[DFT (PBEsol)] iron aluminum germanide (Fe6AlGe) [P-6m2], no spin: V/N = 10.7 A^3/atom
[DFT (PBEsol)] cubic perovskite NaTaO3: Poisson's ratio (Hill) = 0.263, speed of sound (longitudinal, polycrystalline) = 7.288 km/s, transverse wave speed cT in a polycrystalline solid = 4.136 km/s, θD from elastic constants = 593.3 K
[WC] Zr2Ag intermetallic [I4/mmm]: electronic DOS in a window of about ±0.2 eV centered on the Fermi energy = 0.663 states/eV per atom, ⟨vF⟩ = 3.941 10⁵ m/s
[hybrid DFT (HSE06)] titanium cobalt palladium silicide (Ti2CoPd2Si4) [P-3m1]: V/N = 15.3 A^3/atom
[DFT (PBEsol)] C4H12Cl2CoN20 [P4nc], at 8 GPa: highest spin magnetic moment among all atomic sites = 0.800 μB
[DFT (r2SCAN)] Ca2AlNbO6 [Fm-3m], on the lattice of Sr2AlNbO6: Poisson's ratio (Hill) = 0.238, speed of sound (longitudinal, polycrystalline) = 8.331 km/s, transverse wave speed cT in a polycrystalline solid = 4.886 km/s, θD from elastic constants = 708.1 K
[DFT (r2SCAN)] cesium tin hydride (CsSnH) [P2_1/m]: θD from elastic constants = 117.1 K
[DFT (r2SCAN)] Cd3Hg3Se5Te [C2/m], on the lattice of Zn3Hg3Se5Te: computed bandgap = 0.00 eV
[hybrid DFT (HSE06)] MgCoCl3I [P1]: computed bandgap = 3.94 eV
[PBEsol+SOC] tantalum cobalt boride (TaCo3B2) [P6/mmm]: electronic DOS in a window of about ±0.2 eV centered on the Fermi energy = 0.503 states/eV per atom
[DFT (PBEsol)] Sn2BiScSe2S3 [Cm], +2.4% biaxial strain in the (001) plane: conduction-band effective mass = 0.24 m_e
[BEEF-vdW] magnesium copper zinc oxide (MgCuZn2O4) [I-42m], at 2 GPa: electronic DOS in a window of about ±0.2 eV centered on the Fermi energy = 0.664 states/eV per atom, spin polarization near EF = -98.25 %, highest spin magnetic moment among all atomic sites = 0.555 μB
[hybrid DFT (HSE06)] CaLaZn [I4mm]: computed bandgap = 0.00 eV
[DD-RSH-CAM] cadmium zirconium oxide (CdZrO3) [Pnma], at 5 GPa: computed minimum direct energy gap = 5.107 eV
[DFT (PBEsol)] Ba2RuPbS6 [P4/mmm], at 2 GPa (remark: doubtful): spin polarization near EF = -41.67 %
[hybrid DFT (HSE06)] CaMgPH [R-3m]: conduction-band effective mass = 0.47 m_e